Task: estimate the GGA-PBE result for Cu4In3GaO8 (P2/m) (at 6 GPa).
Answer: mean electron effective mass 0.49 m_e